| Compound | Space group | System | Method | Lowest optical phonon at the zone centre (negative if imaginary) [cm⁻¹] |
|---|---|---|---|---|
| GaCd2CuSe4 | I-4 | on the lattice of CuCd2GaS4 | HSE06 | 16.29 |
| RuW2Ta3 | P4/mmm | - | r2SCAN | 80.59 |
| MgZrIrCo | F-43m | -1.5% biaxial strain in the (110) plane | r2SCAN | 175.8 |
| Sn2SiGe3 | P3m1 | - | PBEsol | 40.24 |